Relaxed structures from a DFT study of the aqueous cleavage of the Si-N bond of Si(NHSiH3)2F-NHSiH3 (a cluster model of silicon nitride) by HF2⁻ with NH4⁺; 3 further explicit waters, its parts already together

They can include metastable forms and fragments. Learned potentials proposed many of the starting structures.

An intermediate (3 F, 23 H, 4 N, 3 O and 4 Si atoms, singlet), relaxed in B3LYP-D4 in a continuum of water:
37
pbc="F F F"
F -1.34 -0.849 -0.046
Si -1.141 0.819 0.488
N 0.385 0.887 -0.573
Si 0.134 1.172 -2.341
N -2.606 1.216 -0.329
Si -3.752 0.148 -1.063
N -0.926 0.241 2.108
Si -1.429 -1.304 2.724
F -0.848 2.438 0.936
F 2.256 -1.146 -0.367
N 0.397 -2.959 -0.63
O 2.489 2.733 0.111
O 4.04 0.699 -0.881
O 2.071 -0.369 2.205
H 1.014 1.647 -0.23
H -0.706 0.081 -2.864
H 1.476 1.156 -2.958
H -0.504 2.493 -2.49
H -2.881 2.196 -0.288
H -3.219 -0.562 -2.253
H -4.278 -0.88 -0.128
H -4.896 0.988 -1.508
H -0.852 0.977 2.811
H -0.564 -2.409 2.243
H -2.835 -1.645 2.386
H -1.313 -1.235 4.204
H 0.972 0.026 -0.473
H 0.358 -3.386 -1.561
H -0.439 -2.372 -0.475
H 1.24 -2.316 -0.546
H 0.436 -3.698 0.079
H 3.137 2.073 -0.246
H 2.544 3.491 -0.49
H 3.415 -0.051 -0.697
H 4.836 0.5 -0.366
H 2.196 -0.701 1.286
H 1.133 -0.097 2.223
